1. CuAu₂F₈ in P2₁/c: DFT (r2SCAN) highest phonon frequency 638 cm-1, highest longitudinal phonon frequency at gamma 638 cm-1, mean phonon frequency 276 cm-1, Debye temperature of the mean phonon frequency 529 K, widest phonon gap 88 cm-1, zero point energy 51.3 meV/atom
2. WMo3Te4S4 in P-6m2: r2SCAN+rVV10 (remark: may be too low, without LO-TO splitting) highest phonon frequency 438 cm-1
3. ordered Hg₀.₂₅Cd₀.₇₅S in P4̄3m: r2SCAN+rVV10 highest phonon frequency 301 cm-1, mean phonon frequency 169 cm-1, Debye temperature of the mean phonon frequency 323 K, widest phonon gap 81 cm-1, zero point energy 31.3 meV/atom, isochoric specific heat at 298 K 0.278 J/(g K)
4. Ba2SrO3 in Fddd: DFT (r2SCAN) highest phonon frequency 437 cm-1, highest longitudinal phonon frequency at gamma 437 cm-1, mean phonon frequency 179 cm-1, Debye temperature of the mean phonon frequency 343 K, widest phonon gap 0 cm-1, zero point energy 33.2 meV/atom
5. Sr₂YFeO₅ in Cmc2₁: r2SCAN+U highest phonon frequency 679 cm-1, highest longitudinal phonon frequency at gamma 674 cm-1, mean phonon frequency 291 cm-1, Debye temperature of the mean phonon frequency 558 K, widest phonon gap 18 cm-1, zero point energy 54.1 meV/atom
6. TlHgCl₃ in Pnma: r2SCAN+rVV10 highest phonon frequency 285 cm-1, mean phonon frequency 107 cm-1, Debye temperature of the mean phonon frequency 205 K, widest phonon gap 45 cm-1, zero point energy 19.9 meV/atom, isochoric specific heat at 298 K 0.236 J/(g K)
7. Na4Al3Ge3O12Cl in P-43n: DFT (r2SCAN) highest phonon frequency 949 cm-1, mean phonon frequency 394 cm-1, Debye temperature of the mean phonon frequency 757 K, widest phonon gap 144 cm-1, zero point energy 73.3 meV/atom, isochoric specific heat at 298 K 0.676 J/(g K)
8. Ag₂MgSnSe₄ in I4̄2m: r2SCAN+rVV10 highest phonon frequency 296 cm-1, highest longitudinal phonon frequency at gamma 296 cm-1, mean phonon frequency 137 cm-1, Debye temperature of the mean phonon frequency 262 K, widest phonon gap 32 cm-1, zero point energy 25.4 meV/atom